Computed values

## tetragonal ZrOS (P4/nmm), biaxially strained by -0.75% in the (001) plane
LDA results
electron effective mass m*: 0.39 m_0

## ordered Sn0.25Si0.75 (P-4m2), [110] axis strained uniaxially by +2.25%
revPBE results
strain energy Es: 3.465 meV atom⁻¹
longitudinal stress in uniaxial tension (+) or compression (−): 2.065 GPa

## SiC (P-6m2), under uniaxial strain of +2% in the [1-100] direction, other dimensions fixed
r²SCAN+rVV10 results
lowest zone-centre optic mode frequency (negative when imaginary): 60.23 cm⁻¹

## Al2Ga3N3As2 (R3m)
LDA results
formation energy from the elements: -0.3 eV atom⁻¹

## YSc3AlN5 (R3m)
MACE-MPA-0 (machine-learned potential) results
average volume per atom: 12 Å3/atom

## KNbO3 (Pm-3m), lattice fixed to that of RbNbO3
vdW-DF-C09 results
calculated VBM–CBM gap: 1.4 eV

## Pb3CdS4 (Pmmm)
PBE results
average volume per atom: 25 Å3/atom

## Ta2Br (C2/m), lattice fixed to that of Ta2Cl
PBEsol results
N(E) within ~0.2 eV of EF: 0.612 states/eV per atom
average band velocity magnitude at EF: 4.517 10⁵ m/s

## Sr2SeSO6 (Pm)
MACE-MPA-0 (machine-learned potential) results
GH: 21.41 GPa
E_VRH: 56.84 GPa
VRH Poisson's ratio: 0.327
longitudinal wave velocity of the polycrystalline aggregate: 4.516 km s⁻¹
isotropic aggregate VS: 2.288 km s⁻¹
elastic Debye temperature θD: 306.1 K

## BaHfPBi (R3m)
PET-MAD-S 1.6 (machine-learned potential) results
GH: 36.68 GPa
E_VRH: 90.44 GPa
C11: 95.42 GPa
C12: 18.83 GPa
C13: 44.35 GPa
C33: 113.1 GPa

## TiWTe8 (P422)
PET-OMat-S (machine-learned potential) results
remark: without LO-TO splitting
highest optical phonon frequency at Γ: 240 cm⁻¹

## Sr2ZrTiO6 (I4/m)
HSE06 results
calculated Eg^dir: 4.157 eV

## ordered Si0.25Ge0.75O2 (Immm), biaxially strained by -2% in the (001) plane
GLLB-SC results
electron effective mass m*: 0.34 m_0

## ilmenite LiNbO3
r2SCAN results
E − E(C2/c): -22.80 meV atom⁻¹

## ordered AlP0.5As0.5 (R3m)
PBEsol results
calculated density: 3.064 g/cm³
mean nearest-neighbour distance: 2.393 Å
unit-cell edge length a: 3.942 Å
c-axis lattice parameter: 19.32 Å
average distance from the As site to its 4 nearest neighbors: 2.439 Å

## SnSiO4 (Cmmm), -1% biaxial strain in the (001) plane
PBEsol results
lowest zone-centre optic mode frequency (negative when imaginary): 128.2 cm⁻¹
direction-averaged optical dielectric constant: 4.039
directionally averaged long-wavelength refractive index: 2.010